First-principles data

At the r2SCAN0 level, Cs$_2$BaCaCl$_6$ [Fm$\bar{3}$m, #225] shows a computed minimum direct band gap of 7.40 eV, a density of 2.97 g/cc and an energy relative to competing phases of 50 meV atom⁻¹.
At the r2SCAN+U level, Ni$_9$O$_{10}$ [P2/m, #10] (remark: the magnetic order is undecided) shows a magnetization M of 0.11 μB per atom.
According to PBE, MgNiN [P4$_2$/mmc, #131] has a bulk modulus K of 125 GPa.
According to r²SCAN, LiVF3 [R32] has a site magnetic moment (max.) of 2.18 μ_B, a magnetization of 0.00 T and a magnetic energy difference ΔE = E$_{other}$ − E$_{FM}$ (lowest-energy other order) of -102 meV per magnetic atom.
At the r²SCAN level, LiPd2F6 [P42nm] shows a computed bandgap of 0.64 eV.
At the r²SCAN level, KNaAl$_2$S$_4$ [I$\bar{4}$, #82] shows a r2SCAN high-frequency relative permittivity of 3.77.
At the r²SCAN level, LiInSn$_5$ [I$\bar{4}$m2, #119] shows a density of 5.44 g/cc, an atomisation energy per atom of 2.99 eV atom⁻¹ and a total DOS at the Fermi energy of 0.06 per eV per atom.
At the r2SCAN+rVV10 level, BaZrSe$_3$ [R$\bar{3}$, #148] shows a volume of 30.1 Å^3/atom.
At the r2SCAN+rVV10 level, TlLuF$_6$ [P$\bar{6}$, #174] shows a formation enthalpy of -3.24 eV atom⁻¹.
At the r²SCAN level, Li5Ni3O8 [C2/m] shows a computed minimum direct band gap of 0.71 eV.
At the r²SCAN level, RuB [I4$_1$md, #109] shows a volume of 10.1 Å^3/atom.
According to HSE06, LiYSeS [P2$_1$2$_1$2$_1$, #19] has a computed bandgap of 2.91 eV.
According to r²SCAN, LiBePO$_4$ [I2$_1$2$_1$2$_1$, #24] has a density of 2.99 g/cc, an energy relative to competing phases of 95 meV atom⁻¹ and an atomisation energy per atom of 5.48 eV atom⁻¹.
According to r2SCAN+rVV10, CsLuF4 [P4/mbm] has a formation enthalpy of -3.93 eV atom⁻¹.
According to r²SCAN, CaPt$_2$Si$_2$ [I4/mmm, #139] has a density of 9.27 g/cc, an energy relative to competing phases of 52 meV atom⁻¹, an atomisation energy per atom of 5.52 eV atom⁻¹ and a total DOS at the Fermi energy of 0.47 per eV per atom.
In experiments on Pb3(PO4)2 (low-temperature monoclinic, C2/c), the density is 7.38 g/cm³ (single crystal, directly measured density). At the r²SCAN level, β-Pb$_3$(PO$_4$)$_2$ [R$\bar{3}$m, #166] shows a density of 7.62 g/cc, an energy relative to competing phases of 15 meV atom⁻¹ and an atomisation energy per atom of 4.97 eV atom⁻¹.